DFT results

RPBE-D3//r2SCAN+rVV10 run on ZrCp(NMe2)3 adsorbed on amorphous Al2O3 with 7.2 F per nm², not dissociated, surface concentration 0.45E14 cm-2 (remark: not checked against measurements; one small patch, and a learned potential made the glass; the surface is metastable, as it has a lower form; a bond of the surface opens) finished: energy of adsorption, negative when adsorption is favorable = -2.36 eV
r2SCAN+rVV10//rev-vdW-DF2 run on Sc(acac)3 adsorbed on Al/Sc-terminated Al3Sc(111) precovered with 15.3 Al per nm², 2.03 nm² cell, acac: acetylacetonate (remark: the same calculation in rev-vdW-DF2 missed its lab check on clean surfaces; the surface itself rearranges; an adsorbed state may be short-lived) finished: E_ad (negative = bound) = -2.04 eV
rev-vdW-DF2 run on HF on Ru/Si-terminated CsCl-type RuSi(110) precovered with 12.3 F atoms per square nanometre, slab area 0.97 × 10⁻¹⁴ cm² per cell (remark: this method missed its lab check on clean surfaces; the surface itself rearranges; the layer rearranges into a lower form than its reference; the layer has a lower arrangement that the search missed; may include a further rebuilding of the surface) finished: E_ad (negative = bound) = -0.24 eV, adsorption energy relative to that on the clean surface (positive = destabilized) = -0.06 eV
RPBE//rev-vdW-DF2 run on RhF6(ads) on CH3-precovered Rh(111) with a CH3 areal density of 6.0 × 10^14 cm⁻², slab area 1.01 × 10⁻¹⁴ cm² per cell (remark: the same calculation in rev-vdW-DF2 missed its lab check on clean surfaces; the search may have missed a lower arrangement of the layer) finished: E_ad (negative = bound) = -3.23 eV, adsorption energy relative to that on the clean surface (positive = destabilized) = -0.17 eV
rev-vdW-DF2 run on CH3 adsorbed on the silicon-terminated (112) face of tetragonal WSi2 already carrying 14.5 silicon adatoms per square nanometer, slab area 1.24 × 10⁻¹⁴ cm² per cell (remark: this method missed its lab check on clean surfaces; the surface itself rearranges; an adsorbed state may be short-lived; the search may have missed a lower arrangement of the layer) finished: E_ad (negative = bound) = -3.13 eV, adsorption energy relative to that on the clean surface (positive = destabilized) = -0.23 eV
r2SCAN+rVV10 run on Si(OEt)4 adsorbed on fluorinated bixbyite Y2O3(111), with 3.1 bridging F per nm², not dissociated, surface concentration 0.52E14 cm-2 (remark: not checked against measurements) finished: energy of adsorption, negative when adsorption is favorable = -2.61 eV
RPBE//rev-vdW-DF2 run on SiH2Cl2 adsorbed on Si-terminated PtSi(011) (axes b < a < c) precovered with 17.7 Pt per nm², 1.58 nm² cell (remark: the same calculation in rev-vdW-DF2 missed its lab check on clean surfaces; an adsorbed state may be short-lived; it may split as it lands) finished: E_ad (negative = bound) = 0.29 eV
RPBE-D3//r2SCAN+rVV10 run on HCOOH adsorbed at the a-HfO2 surface with an F density of 6.7 per nm², not dissociated, surface concentration 0.84E14 cm-2 (remark: not checked against measurements; one small patch, and a learned potential made the glass; the surface is metastable, as it has a lower form; at best metastable, as a reacted form is lower in r2SCAN+rVV10; a bond of the surface opens) finished: energy of adsorption, negative when adsorption is favorable = -1.23 eV
r2SCAN+rVV10//rev-vdW-DF2 run on Al(CH3CH(CH2)CH3)2(CH3) adsorbed on Al-terminated D023-ZrAl3(110) (remark: the same calculation in rev-vdW-DF2 missed its lab check; some starts fell apart, so it may be short-lived) finished: E_ad (negative = bound) = -1.62 eV, formation energy (reference species: Al(s), CH4(g), H2(g)) = 4.96 eV
rev-vdW-DF2 run on otherwise bare (001) surface of tetragonal β-Mo2N-type W2N with adsorbed NH2, not dissociated, surface concentration 0.68E14 cm-2 (remark: the same calculation in r2SCAN+rVV10 missed its lab check; the surface is metastable, as it has a lower form) finished: energy of adsorption, negative when adsorption is favorable = -3.89 eV
optB88-vdW//rev-vdW-DF2 run on MoO2I2 adsorbed on Mo(110) with an Zn precoverage of 14.3 nm⁻², slab area 1.12 × 10⁻¹⁴ cm² per cell (remark: the same calculation in rev-vdW-DF2 missed its lab check on clean surfaces; an adsorbed state may be short-lived; it may split as it lands) finished: E_ad (negative = bound) = -1.72 eV, adsorption energy relative to that on the clean surface (positive = destabilized) = 4.42 eV
rev-vdW-DF2//r2SCAN+rVV10 run on COS adsorbed on the clean m-ZrO2(-111) surface, not dissociated, surface concentration 0.75E14 cm-2 (remark: not checked against measurements) finished: energy of adsorption, negative when adsorption is favorable = -1.12 eV